DFT results

amorphous HfO2 with 6.7 OH per nm², reaction O-H* + SiMe2(C2H4CF3)(NMe2) → O-SiMe2(C2H4CF3)* + HNMe2 (SiMe2(C2H4CF3)(NMe2) = (dimethylamino)dimethyl(3,3,3-trifluoropropyl)silane), 1.19 nm² cell
functional: HSE06-D3(BJ)//r²SCAN+rVV10
remark: not checked against measurements; one patch of a glass that a learned potential made
overall energy change of reaction from isolated reactants to isolated products: -1.41 eV

TiN(100) (clean surface), reaction MoO2Cl2 → MoO2Cl* + Cl* at a full inhibitor layer of isopropanol (bound by iPrOH → C3H7O* + ½ H2; 5.0 per nm²), 1.78 nm² cell
functional: optB88-vdW//r²SCAN+rVV10
remark: not checked against measurements
reaction energy with the products still adsorbed, referenced to the separated reactants: -0.55 eV

amorphous SiO₂ with 4.1 OH/nm², reaction O-[C3H9Si]* + Mo(MeCp)(CO)2(NO) → O-Mo(CO)2(NO)* + [C3H9Si]MeCp (Mo(MeCp)(CO)2(NO) = dicarbonyl(methylcyclopentadienyl)(nitrosyl)molybdenum) at a full inhibitor layer of (dimethylamino)trimethylsilane (bound by SiMe3(NMe2) + H* → SiC3H9* + C2H7N; 2.8 per nm²), 1.45 nm² cell
functional: HSE06-D3(BJ)//r²SCAN+rVV10
remark: not checked against measurements; from a constrained structure, not a true saddle; one patch of a glass that a learned potential made; the slab has a lower form
apparent activation energy relative to the separated reactants: 3.78 eV
barrier height measured from the adsorbed state: 4.43 eV